PuSrRbCl6 (P-31c, trigonal); r2SCAN+U; computed minimum direct band gap: 2.04 eV; computed band-gap energy (incl. SOC): 1.89 eV
La8Ga2Ti2O19 (Pm); r2SCAN shifted to the HSE06 gap; lowest photon energy with direct absorption coefficient α_dir ≥ 1 μm⁻¹: 4.24 eV; computed absorption edge offset above Eg: 0.29 eV; lowest photon energy with direct absorption coefficient α_dir ≥ 10 μm⁻¹: 5.21 eV; direct-transition absorption coefficient α(589 nm): 0.00 per μm; ideal PCE at 0.5 μm absorber thickness (direct transitions only): 0.0 %
AlZn2La (Cmcm, orthorhombic); DFT (r2SCAN); average net Bader charge per La atom: 1.30 e; average net Bader charge per Zn atom: -0.60 e; average net Bader charge per Al atom: -0.10 e
Na3LiFeH6 (R-3m); DFT (r2SCAN); me* in the ab plane: 1.0 m_e; electron effective mass me* along the c direction: 0.87 m_e